When Al4As2PSb in Pm, #6 is calculated with DFT (LDA), the enthalpy of formation is -0.4 eV/atom.

When a free-standing 2D crystal of vanadium disulfide (VS2) in P-3m1, #164 (2 layers) is calculated with DFT (LDA), the cleavage energy is 0.3 J m⁻².

We ran HSE06@PBE on the ordered Ga0.8Al0.2As(010) surface in Cm, #8 (8.2 Å film) and found that its calculated bandgap energy is 1.7 eV. In the lab, Ga0.8Al0.2As (alloy, F-43m) shows a band gap of 1.7 eV (film, host layers of quantum well solar cell).

When NaCl-type indium arsenide is calculated with DFT-PBEsol, the N(E) within ~0.2 eV of EF is 0.606 states/eV per atom and the mean Fermi speed is 8.096 10⁵ m/s.

When the ordered Ga0.5Al0.5N(11-20) surface in P3m1, #156 (4.7 Å film) is calculated with PBE+D3(BJ), the calculated direct band gap is 1.674 eV.

When the PbTaSe2(11-20) surface in P-6m2, #187 (5.1 Å film) is calculated with AM05 (remark: doubtful: it includes the strain energy of another functional's geometry), the surface energy σ is 0.9 J m⁻².

When Cd_Ga in gallium nitride (GaN) in P63mc, #186 (under +4.5% of biaxial strain in the (0001) plane, 1 in 18) is calculated with MACE-MPA-0 (machine-learned potential), the energy of substitution is 1.9 eV.

When Te_As (site 4 of 4) in Al4GaAs4Sb in Cm, #8 (1 in 12) is calculated with DFT (LDA) (remark: doubtful: it includes the strain energy of another functional's geometry), the energy of substitution is 1.1 eV.

When the L10-ordered GaMn(101) surface (13.1 Å film) is calculated with DFT-PBE, the WF is 4.5 eV.

When the (100) surface of D022 TaAl3 in I4/mmm (15.3 Å film) is calculated with RPBE, the N(E) within ~0.2 eV of EF is 0.325 states/eV per atom.

When the NiRuGe2(100) surface in P21, #4 (14.3 Å film) is calculated with DFT (r2SCAN), the WF is 4.5 eV.

We ran DFT-PBE on neutral Vac_Hf in t-hafnium oxide (24-atom cell) (remark: doubtful) and found that its calculated maximum gap around the Fermi energy is 3.576 eV and its calculated gap between the highest occupied and lowest unoccupied levels is 0.092 eV. In experiments on undoped HfO2 (phase not stated), the band gap is 5.8 eV.